DFT results

* orthorhombic Ni$_{4}$Pd$_{5}$ (No. 71): DFT (r2SCAN) V/N 13.3 Å³ per atom
* trigonal thallium nitrite (No. 152): DFT (r2SCAN) V/N 16.4 Å³ per atom
* monoclinic NaMnBO$_{3}$ (No. 15): r2SCAN+U V/N 10.8 Å³ per atom
* tetragonal Pd$_{6}$SnBi$_{2}$ (No. 107): DFT (r2SCAN) V/N 19.3 Å³ per atom
* Mn12P5 (I4/m): DFT (r2SCAN) V/N 12.3 Å³ per atom
* orthorhombic La$_{9}$Ni$_{5}$O$_{19}$ (No. 42): r2SCAN+U V/N 14.3 Å³ per atom
* monoclinic Cs$_{3}$Rb$_{2}$AtO$_{6}$ (No. 12): DFT (r2SCAN) V/N 22.2 Å³ per atom
* trigonal LiSnVCl$_{6}$ (No. 163): r2SCAN+U V/N 24.0 Å³ per atom